compound	case	functional	wavenumber ν̃ of the lower of two localised S modes across the path in a static lattice [cm-1]	upper transverse-mode frequency of sulfur in the rigid-lattice approximation [cm-1]
the transition state for diffusion of S into the Si/Ti-terminated Ti5Si3(0001) surface	2.1 S atoms/nm², between its most stable site up to 2.15 Å deep and that 2.15 to 4.3 Å deep	rev-vdW-DF2	401	408